First-principles data

compound & system & functional & remark & result \\
\hline
outward diffusion of O at the Si-terminated ZrSi2(021) surface & axes c < a < b, the most weakly bound atom of an adsorbed layer of 9.8 O atoms/nm² (6 per cell), with the others left on the surface, from its most stable site 2.58 to 5.16 Å deep to that up to 2.58 Å deep & rev-vdW-DF2 + harmonic transition-state theory & not checked against measurements & common logarithm of the first-order rate constant (s⁻¹) at 200 °C 2.0; common logarithm of the first-order rate constant (s⁻¹) at 300 °C 3.9; common logarithm of the first-order rate constant (s⁻¹) at 400 °C 5.3 \\
bare Rh(111) following chlorine adsorption, 4.0 × 10¹⁴ cm⁻² Cl added & surface area of 0.75 nm² per cell & r²SCAN+rVV10 & r2SCAN+rVV10's magnetism here may be an artefact & average Bader partial charge on added Cl in an fcc hollow with 3-fold Rh coordination -0.41 e; mean bonded Cl–Rh interatomic distance for added chlorine occupying an fcc hollow and attached to 3 Rh 2.433 Å \\